DFT results

Task: estimate the r2SCAN+U+rVV10 result for MgNi3F8 (R-3m, rhombohedral).
Answer: in-plane (ab) hole effective mass 6.6 m_0 and c-axis hole mass mh,c 14 m_0